Crystal; System; Method; Remark; Result
Mo3Si film grown by thermal ALD from sequential Mo(PF3)6 and SiH2I2 exposures, in that order, on Si-terminated Mo3Si(110); doses: 10 Pa for 2 s then 100 Pa for 10 s, with 5 s purges; a mean-field microkinetic model on rev-vdW-DF2 (worse than guessing on published processes); "this model missed its lab check; no growth of Mo3Si; that may be false, as this functional puts deposition too far uphill"; "net number of Mo atoms deposited per unit area per cycle at 400 °C 0.00 atoms/nm²; net number of Si atoms deposited per unit area per cycle at 400 °C 0.00 atoms/nm²"
thermal ALD of Mo on Mo(110) from MoH2(EtCp)2, then NH3; doses: 10 Pa for 2 s then 100 Pa for 10 s, with 5 s purges; a mean-field microkinetic model on optB88-vdW//rev-vdW-DF2 (worse than guessing on published processes); "this model missed its lab check; the precursor already loosens a ligand as it lands; the model has no sink for the precursor's carbon, so any that stays limits growth; no growth of Mo, with solid C favoured; that may be false, as this functional puts deposition too far uphill"; "net number of Mo atoms deposited per unit area per cycle at 300 °C 0.00 atoms/nm²; net number of Mo atoms deposited per unit area per cycle at 400 °C 0.00 atoms/nm²"
MoSi2 film grown by thermal ALD from sequential MoI4 and SiH3CH3 exposures, in that order, on Si-terminated tetragonal-phase MoSi2(112); doses: 10 Pa for 2 s then 100 Pa for 10 s, with 5 s purges; a mean-field microkinetic model on RPBE//rev-vdW-DF2 (worse than guessing on published processes); "this model missed its lab check; growth from the precursor alone may be false; saturation is unsure, as dense layers rebuild the surface; unlimited, CVD-like growth from an endless supply of gas, off the film's composition"; "net number of Mo atoms deposited per unit area per cycle at 400 °C 2.5 atoms/nm²; net number of Si atoms deposited per unit area per cycle at 400 °C 0.42 atoms/nm²"